DFT results

| compound | symmetry | system | method | result |
|---|---|---|---|---|
| triclinic Ag₃CuO₆ | P1 | - | r2SCAN+U | calculated density 6.76 g/cc; ΔE vs. competing phases 86 meV per atom |
| orthorhombic B₄MgNb | Pmma | (010) face | r2SCAN | vacuum work function 3.88 eV |
| rhombohedral Ga₄P₄SZn | R3m | - | r2SCAN+rVV10 | net magnetization 0.00 μB/atom |
| orthorhombic BBeHf₂ | Amm2 | - | PBEsol | mean atomic volume 13.8 Å³ per atom |